First-principles data

1. HfZr3Se8 in R-3m, +1.8% shear strain between [0001] and [1-100]: r2SCAN density of states within about 0.4 eV of the Fermi level 0.307 states/eV per atom, energy relative to the unstrained cell 0.742 meV/atom, shear stress 0.584 GPa
2. In3GaAs4 in R3m, -0.8% biaxial strain in the (0001) plane: PBEsol volume 26.5 Å³/atom
3. Hf3TiO8 in P-43m: MACE-MPA-0+D3(BJ) (machine-learned potential) formation energy -3.63 eV/atom
4. YSc2AlN4 in I-4m2, +1.5% [100] uniaxial strain, lateral dimensions fixed: SevenNet-0+D3(BJ) (machine-learned potential) energy relative to the unstrained cell 2.600 meV/atom, uniaxial stress, positive in tension 4.675 GPa
5. Ta2C in Pbcn, on the lattice of Mo2C: PBE theoretical band gap 0.00 eV [measured: unstrained Ta2C (hexagonal): band gap 0 eV (metallic, no gap)]
6. GaBN2 in P3m1: r2SCAN density 5.219 g/cm³, mean distance to the nearest neighbour 1.653 Å, lattice constant a 2.887 Å, lattice constant c 4.786 Å, mean distance from the B site to its 4 nearest neighbours 1.688 Å
7. galena (PbS) in Fm-3m: GW (G₀W₀@PBE) theoretical band gap 0.60 eV [measured: band gap 0.42 eV (NaCl type)]
8. Zn5Hg2SeTe6 in Imm2: PET-MAD-S 1.6+D3(BJ) (machine-learned potential) (remark: without LO-TO splitting) highest zone-center phonon 210 cm-1
9. VNbSe4 in P21/c, magnetic ordering: ferromagnetic: r2SCAN magnetic moment 0.33 μB/atom
10. β-Si3N4 in P63/m: LAK hole mass (harmonic mean over directions) 1.037 m_e
11. MgZn4O8 in F-43m, using the MgMn4O8 cell parameters: PBE (remark: doubtful) density of states within about 0.4 eV of the Fermi level 1.133 states/eV per atom
12. Sr2TiIrO6 in P4/mbm: MACE-MPA-0 (machine-learned potential) shear modulus (Hill average) 61.46 GPa, Young's modulus (Hill average) 163.7 GPa, highest zone-centre vibration of the computed cell 768.1 cm⁻¹, energy relative to the I4/m order 6.274 meV/atom
13. Sc6InN7 in R-3m, +2.25% uniaxial strain along [11-20], other dimensions held: PBE theoretical band gap 0.29 eV
14. Sr2ZrRuO6 in C2/m, -2.4% [001] uniaxial strain, lateral dimensions fixed: PBE magnetic moment 0.20 μB/atom
15. AgI, two-dimensional structure: PBE theoretical band gap 2.16 eV
16. Bi2RuFeO6 in R3, (0001)-plane biaxial strain: +1.6%: PBE magnetic moment 0.38 μB/atom
17. MgPdO2 in R-3m: r2SCAN theoretical band gap 0.00 eV
18. K2Ta2P3Cl3 in Amm2: WC volume 22.1 Å³/atom
19. W2Se3S in Pm: r2SCAN+D3(BJ) energy relative to the Cm order 1.706 meV/atom
20. Ga2NP in P-6m2: PBE+D3(BJ) (remark: doubtful) lattice constant c 6.842 Å
21. W2CuAl5 in P4/mmm, +1.6% biaxial strain in (110), no Poisson relaxation: PBE (remark: doubtful) density of states within about 0.2 eV of the Fermi level 0.130 states/eV per atom, mean in-plane stress, positive in tension 6.055 GPa
22. TaCoNi2Al2 in Amm2: r2SCAN (remark: doubtful: it includes the strain energy of another functional's geometry) formation energy -0.40 eV/atom
23. HfSTe in P63mc: PBE+D3(BJ) volume 25.2 Å³/atom
24. Sn3Si7 in I-4m2, +1.5% [001] uniaxial strain, lateral dimensions fixed: r2SCAN mean distance to the nearest neighbour 2.481 Å, shortest distance from Si to its first shell of neighbours 2.414 Å, longest distance from Si to its first shell of neighbours 2.574 Å